Nb3WCrSiB2 (Fmm2) by r2SCAN => net magnetic moment 0.00 μB/atom
Sr2Mn2OF6 (Fd-3m) by r2SCAN+rVV10, without spin-orbit coupling, averaged at 300 K, over all directions => mean hole mass 4.30 mₑ
Ta3Co4Zn (Im-3m) by r2SCAN => net magnetic moment 0.61 μB/atom
V7SiO20 (#2) by r2SCAN+U => formation energy -2.27 eV/atom
PbSc2O4 (#62) by r2SCAN => electronic permittivity by r2SCAN 5.62
Ba2LuNbO6 (#225) by r2SCAN => net magnetic moment 0.00 μB/atom
Pd9Te4 (P21/c) by r2SCAN => density 10.29 g/cm³, energy above competing phases 7 meV/atom, cohesive energy 3.85 eV/atom, states at Fermi level 0.36 per eV per atom; vs experiment: density 10.62 g/cm³ (telluropalladinite, calculated from X-ray cell)
YbNi4Si (Cmmm) by PBEsol => volume 13.0 Å³/atom
Ti4Re3Pd (#123) by r2SCAN => formation energy -0.52 eV/atom
cubic NiP2(111) slab (#205), no spin by r2SCAN => surface energy 1.43 J/m2
BaLa2SnOSe (#129) by r2SCAN+rVV10 => shear modulus 29 GPa, Young's modulus 73 GPa
ordered Ta0.5Nb0.5C (#194), dilute Cu impurity by r2SCAN => heat of solution of Cu 3.13 eV, heat of solution of Cu at saturation 3.13 eV, change of volume by one atom of Cu 8.7 Å³, excess of the heat at saturation over that from the element 0.00 eV
ordered IrSb1.5As1.5(01-12) slab (#148) by r2SCAN+rVV10 => surface energy 1.44 J/m2
LiAg3O4 (Pm-3n) by r2SCAN => net magnetic moment 0.00 μB/atom
Mo13Se25 (R3) by r2SCAN => formation energy -0.69 eV/atom
CuAl2O3(OH) (#11) by r2SCAN+D4 => density 4.32 g/cm³
CuInF6(01-12) slab (#148) by HSE06, as a correction to r2SCAN+rVV10 => ionisation energy by HSE06 11.84 eV, electron affinity by HSE06 at the most stable face 7.78 eV
ordered Ge0.25Si0.75O2(10-10) slab (#154) by r2SCAN => surface energy 1.23 J/m2
Cs3Y15Sn4Se14 (#2) by r2SCAN => volume 28.3 Å³/atom
Mg13Cd4In2Te18(010) slab (#25) by r2SCAN => surface energy 0.21 J/m2
La8PdTa6MoO32 (P1), (001) surface by r2SCAN => surface energy 1.01 J/m2
(AsF5)15(COF4) (#8) by rev-vdW-DF2 => net magnetic moment 0.00 μB/atom
SiC53 (F-43m), (110) surface by r2SCAN => work function 4.77 eV
LiGa3O2N2 (Pmc21) by HSE06 => volume 11.1 Å³/atom
LiNb5O8 (P21/c) by HSE06 with spin-orbit coupling => excess of the least direct gap over the band gap by HSE06 with spin-orbit coupling 0.05 eV, narrowing of HSE06's band gap by spin-orbit coupling 0.00 eV
Bi2SbTe3 (#164) by HSE06 with spin-orbit coupling => narrowing of HSE06's band gap by spin-orbit coupling 0.00 eV
RhAuGa3 (#156) by r2SCAN => shear modulus 43 GPa, Young's modulus 116 GPa
CrZr15O7N17 (#1) by r2SCAN => bulk modulus 200 GPa
AuHg2 (#194) by HSE06 => computed band gap 0.00 eV
Ti5Re3Cd2(001) slab (#99) by r2SCAN+rVV10 => surface energy 1.05 J/m2
Ag23CdCAs7S32 (P1) by r2SCANh => computed band gap 1.53 eV
NaGdGe38Se8S32 (#1) by r2SCAN => computed band gap 1.80 eV